DFT results

crystal	system	method	remark	result
hydroxylated α-Al2O3(0001), with 15.3 bridging OH per nm²	C atom (in C4H10AlO2; bonded to H, O and 2 C) of the adsorbed product of the step O-AlMe(OiPr)* + H2O2 → O-Al(OMe)(OiPr)* + H2O (earlier: AlMe2(OiPr) monomer binds at O-H and loses Me as CH4), coverage 0.73 per nm²	HSE06 ΔSCF on r²SCAN+rVV10 geometries	its lab check passed, but had no case like this; the product may have lower forms	core-level C 1s binding energy (from the vacuum level of the adsorbate-free surface, calibrated to one measured line) 290.11 eV
the reaction AlCl3* → AlCl2* + Cl* on Al/Co-terminated CoAl(110) precovered with 17.6 Co per nm²	0.91 nm² cell	RPBE//rev-vdW-DF2	may include the slab's own magnetism; an adsorbed state may be short-lived; it may split as it lands; no saddle was found on the path; further bonds break past the saddle	energy of the proposed path's top above the adsorbed reactant 0.28 eV
monoclinic HfO2	selenium-for-oxygen substitution (SeO), charge +1, spin 1/2, on the O site with 3 Hf at a mean 2.08 Å, about C1 symmetry, nucleus: Hf with 6 O at 2.04 to 2.27 Å and 1 Se at 2.52 Å, 2.52 Å from the atom with the most spin	r²SCAN on HSE06 geometries	this charge is never the stable one; the isotropic part lacks core polarization	isotropic ¹⁷⁷Hf hyperfine coupling a 26.0 MHz; axial ¹⁷⁷Hf hyperfine coupling b (A∥ = a + 2b) 4.93 MHz
single-layer WSe2 nanosheet	one impact of a neutral 25 eV Ar atom, incident along the normal, aimed at a point 0.1 Å from the highest W atom, on a line that passes 1.84 Å from Se at the top and 1.87 Å from Se at the top, slab at 0 K, at the moment of the greatest force on the projectile	PBEsol on r²SCAN geometries	not checked against measurements; one trajectory, not a mean	potential energy (relative to the slab at rest and the projectile far away) 15.81 eV
As replacing Ga near the interface between a HfO2 overlayer and GaAs(110)	7.1 Å into the GaAs from interface 2, the lower (110) face of GaAs against HfO2, at a site bonded to 4 As	HSE06	one site in one model; one charge is only metastable; this method missed its lab check; includes rebonding	vertical level above valence band of GaAs (charge -1 to 0) 1.13 eV; relaxation energy after the vertical transition (charge -1 to 0) 0.43 eV; mass-weighted displacement ΔQ between the charge states (0/-1) 10.2 amu^½ Å
reaction CoCp(CO)2* → Co(CO)2* + (Cp)* on Co/Si-terminated CoSi(100) precovered with 1.9 (Cp) per nm²	1.56 nm² cell	harmonic transition-state theory on rev-vdW-DF2	this method missed its lab check on clean surfaces' barriers; the barrier may be far too high, as the path may not begin at the reactant's lowest pose; may be too fast, as any rise to the separated fragments isn't counted	log10 of the reaction probability per collision from the gas (300 °C, if the layer doesn't block it) 0.0
gas-phase abstraction Ir(acac)3 + CH3 → Ir(CH3C(O)CHC(CH2)O)(acac)2 + CH4	acac: acetylacetonate	transition-state theory with Eckart tunneling on PW6B95-D3(BJ)//ωB97X-D3(BJ)	not checked against measurements	log10 of the rate constant in cm³ molecule⁻¹ s⁻¹ (100 °C, high-pressure limit) -16.3; log10 of the rate constant in cm³ molecule⁻¹ s⁻¹ (200 °C, high-pressure limit) -15.7; log10 of the rate constant in cm³ molecule⁻¹ s⁻¹ (300 °C, high-pressure limit) -15.2; log10 of the rate constant in cm³ molecule⁻¹ s⁻¹ (400 °C, high-pressure limit) -14.9
amorphous 1:1:2 indium-gallium-zinc oxide	Ga atom (with a share of the trapped electrons; neighbours O at 1.92, 1.94 and 1.95 Å; nearest metal Zn at 2.51 Å; 1.69 Å from the defect) at an O vacancy holding one H (charge -1; as H on metal; the missing O was bonded to 1 Ga and 2 Zn; nearest metals Zn at 1.6 Å, Ga at 1.7 Å, Zn at 2.1 Å, Zn at 3.2 Å and Ga at 3.3 Å)	r²SCAN	such values missed their lab check; a learned potential made the glass; it may ionize in a larger cell; metals trap two of the electrons, and in HSE06 such forms are almost never as stable as charge +1	quadrupole coupling C_Q of ⁷¹Ga -26.6 MHz; field-gradient asymmetry η 0.21
the gas-phase ion-pair formation e⁻ + Cr(C2Me2)(CO)4 → Cr(CO)4⁻ + MeC≡CMe⁺ + e⁻	C2Me2: 2-butyne	ωB97M-V//ωB97X-D3(BJ)	not checked against measurements	thermochemical threshold energy at 0 K 9.64 eV
adsorbate-free Ir(111)	O atom (in O3Ru; bonded to Ru) of the adsorbed product of the step RuO4 → RuO3* + O*, coverage 0.98 per nm²	RPBE ΔSCF on r²SCAN+rVV10 geometries	not checked against measurements; the product may have lower forms	core-level O 1s binding-energy shift (relative to O bonded to Ru in gaseous RuO4, after adding the adsorbate-free surface's work function) -4.40 eV
O-vacancy defect in an a-Ga-Zn-O film composition of Ga:Zn = 5:1 (atomic)	mean over samples	r²SCAN + transition-state theory	a learned potential made the glass; not checked against measurements	log10 of the defect's diffusivity in cm²/s (charge +2, at 100 °C) -23.3
GaN(10-10) slab with each top Ga terminated by a single NH2 and each top N by a single H	N atom (in H3N2; bonded to H and N, and to Ga of the surface; accepting an H bond from N) of the adsorbed product of the step NH2* + N2H4 → NHNH2* + NH3, coverage 1.01 per nm²	r²SCAN+rVV10	the product may have lower forms	bond length N-H 1.02 Å; bond length N-N 1.44 Å; bond length N-Ga (to the surface) 1.89 Å; hydrogen-bond length from H to its acceptor (accepted from N) 2.13 Å; height above the adsorbate-free surface's top heavy atom 0.1 Å